[DFT-PBEsol] Ru2Co3Ni (space group Pm), neutral interstitial boron atom, 36 atoms per supercell, pure elements as reference: E_form = 0.63 eV